Simulation summary

Calculations on C2H10F7N2Ta (C2/c) with r²SCAN+rVV10 yield a stiffness coefficient c44 of 6.7 GPa, a stiffness coefficient c55 of 20.1 GPa, a stiffness coefficient c66 of 5.1 GPa, a stiffness coefficient c15 of -3.9 GPa, a stiffness coefficient c25 of 13.0 GPa and a stiffness coefficient c35 of 10.3 GPa. Calculations on intermetallic Y₃CoGa₃Sn₂ (P-62m) with r2SCAN yield a shortest Co–Ga distance of 2.64 Å, a shortest Y–Co distance of 2.72 Å and a shortest Ga–Sn distance of 2.94 Å.